Simulation summary

Compound, Symmetry, System, Method, Remark, Result
Pt1 S1 Se3 Ti1, "P3m1, no. 156", cell parameters taken from HfPtSSe3, PBE+D3(BJ), -, mean distance to the nearest neighbour 2.516 Å; mean distance from the Ti site to its 6 nearest neighbours 2.546 Å
Mg1 Mo1 O6 Pb2, "I4/m, no. 87", "-3% biaxial strain parallel to (001), zero out-of-plane strain", GGA-PBE, -, "hole mass (harmonic mean over directions) 0.448 m_e; energy relative to the unstrained cell 23.54 meV/atom; mean in-plane stress, positive in tension -10.07 GPa"
beta-quartz GeO2, -, -, GGA-PBEsol, -, mean electron mass 0.39 m_e
Co6 Cu1, "Cmcm, no. 63", -, LDA, doubtful: it includes the strain energy of another functional's geometry, energy of formation 0.28 eV/atom